DFT results

compound & symmetry & system & functional & remark & net spin moment of the cell [μB] & largest spin moment on one atom [μB] \\
\hline
cesium manganese telluride CsMnTe$_{2}$ & P-1, no. 2 & Cd$_\text{Mn}$ defect, 1 in 8 & PBEsol & doubtful: the moment doesn't fit the electron count, so bands are partly filled on this k-mesh & 3.833 & 3.546 \\